Simulation summary

| formula | method | minimum interfacial distance [angstrom] | interfacial dipole shift [eV] |
|---|---|---|---|
| hexagonal Mo2GaC (0001) deposited on cubic SiGe (110) | r2SCAN+rVV10 | 2.49 | -0.00947 |